Task: estimate the HSE06-D3(BJ)//r²SCAN+rVV10 result for the reaction O-H* + Si2Cl6 → O-Si(SiCl3)Cl2* + HCl (first ligand exchange; SiCl3 = trichlorosilyl) on dried amorphous SiO2, with strained, exposed Si and 1.4 free OH per nm² (A_cell = 1.45 nm²) (remark: one patch of a glass that a learned potential made).
Answer: theoretical pre-reaction bandgap of the thin slab with surface states included 6.89 eV, highest occupied level of the slab relative to the vacuum level before the reaction -8.95 eV, energy of the slab's lowest unoccupied state relative to the vacuum level before reaction -2.05 eV, theoretical E_LUMO − E_HOMO of the thin slab after the step (surface states counted, any volatile product removed) 6.50 eV, highest occupied level of the slab relative to the vacuum level after the reaction and removal of any gaseous product -8.40 eV and energy of the slab's lowest unoccupied state relative to the vacuum level after reaction and removal of any gas-phase product -1.90 eV

Task: estimate the r²SCAN+rVV10 result for the reaction SnCl2(g) + H* → SnHCl2* (insertion in a surface bond) at a surface Si atom on Si(111) with hydrogen termination (A_cell = 1.15 nm²) (remark: its k-points omit Γ, so the gap may be too wide).
Answer: theoretical pre-reaction bandgap of the thin slab with surface states included 1.26 eV, theoretical E_LUMO − E_HOMO of the thin slab in the TS configuration (surface states counted) 1.19 eV and theoretical thin-slab Eg including surface states in the adsorbed-product state 1.26 eV

Q: What does r²SCAN+rVV10 give for the reaction O-Si(OEt)3* + H2O → O-Si(OH)(OEt)2* + EtOH (co-reactant's ligand exchange; following O-H* + Si(OEt)4 → O-Si(OEt)3* + EtOH; the grafted Si is bonded to one O of the surface) on hydroxylated α-Al2O3(0001) (15.3 bridging OH nm⁻²) (A_cell = 1.37 nm²)?
A: The theoretical pre-reaction bandgap of the thin slab with surface states included is 4.88 eV, the theoretical E_LUMO − E_HOMO of the thin slab in the TS configuration (surface states counted) is 5.04 eV and the theoretical E_LUMO − E_HOMO of the thin slab after the step (surface states counted, any volatile product removed) is 5.01 eV.

Q: What does HSE06-D3(BJ)//r²SCAN+rVV10 give for the reaction O-H* + O-SiH(NMe2)2* → (O)2SiH(NMe2)* + HNMe2 (later ligand exchange; following O-H* + SiH(NMe2)3 → O-SiH(NMe2)2* + HNMe2; the grafted Si is bonded to one O of the surface) on hydroxylated m-HfO2(-111) with 2.3 terminal and 2.3 bridging OH per nm² (A_cell = 1.31 nm²)?
A: The theoretical pre-reaction bandgap of the thin slab with surface states included is 4.57 eV, the highest occupied level of the slab relative to the vacuum level before the reaction is -5.86 eV and the energy of the slab's lowest unoccupied state relative to the vacuum level before reaction is -1.28 eV.